Calculated properties

Mg2TiO4 (Imma) / DFT (PBEsol) / mean atomic volume 10.7 Å3/atom
ordered ScSb$_{0.2}$P$_{0.8}$ (Immm) / HSE12s / theoretical bandgap 0.00 eV
AlCuIr$_{2}$ (Fm$\bar{3}$m) / hybrid DFT (HSE06) / speed of sound (shear waves, polycrystal) 2.813 km/s / Θ$_{D}$ (elastic) 396.4 K
Ti$_{2}$ZrNbN$_{4}$ (Pmm2), on the lattice of HfZrTi2N4 / DFT (LDA) / density of electronic states g(E) within roughly 0.2 eV on either side of the Fermi level 0.458 states/eV per atom